Calculated properties

tetragonal MgBeF4 (I4_1/amd)
functional: r²SCAN+U, scaled to measurement
energy of Mn²⁺'s emission from r2SCAN+U: 2.34 eV